DFT results

HSE06 on r²SCAN geometries gives an In atom (neighbours O at 2.05, 2.11, 2.12, 2.20, 2.23 and 2.27 Å; nearest metal Ga at 2.85 Å; 2.73 Å from the defect) at interstitial H (charge +1; as a hydroxyl; nearest metals In at 2.5 Å, In at 2.7 Å, In at 2.7 Å, In at 2.9 Å and In at 3.0 Å) in amorphous In-Ga oxide (In:Ga = 3:1) (remark: such values missed their lab check, which had only other elements; a learned potential made the glass; includes a lasting rearrangement of the glass) a ¹¹⁵In quadrupole coupling C_Q (eQV_zz/h) of -256 MHz and an asymmetry parameter of the nuclear quadrupole interaction of 0.70.
r²SCAN gives an In atom (bonded to 5 O; 3.56 Å from the defect) at an O vacancy holding one H (charge +1; as H on metal; the missing O was bonded to 1 In, 1 Ga and 1 Zn; nearest metals In at 2.0 Å, Zn at 2.0 Å, Ga at 3.4 Å, In at 3.6 Å and Zn at 4.1 Å) in amorphous InGaZnO4 of low density (4.75 g/cm³) (remark: such values missed their lab check, which had only other elements; a learned potential made the glass; the sign means little, as η is near 1) a ¹¹⁵In quadrupole coupling C_Q (eQV_zz/h) of 107 MHz and an asymmetry parameter of the nuclear quadrupole interaction of 0.90.